{"formula": "TiV₅W₃Ag(001)", "sg": "P4/nmm", "xc": "r2SCAN", "work function [eV]": 4.15}
{"formula": "Co2HfGe", "sg": "Fm-3m", "case": "(110) surface", "xc": "r2SCAN", "work function [eV]": 4.14}